DFT results

Compound  System  Functional  Si-H Wiberg bond order (bond to the leaving group)  Intrinsic atomic orbital charge on the central Si [e]  Intrinsic atomic orbital charge on the leaving H [e]
the first intermediate in the aqueous oxidation of the Si-H bond of Si(GeH3)(SiH3)(OH)-H (a cluster model of SiGe) by peracetic acid  3 further explicit waters, etchant at 1 mol/L, multistep oxidation; at this point: adduct  ωB97M-V/SMD//B3LYP-D4  0.88  0.75  -0.17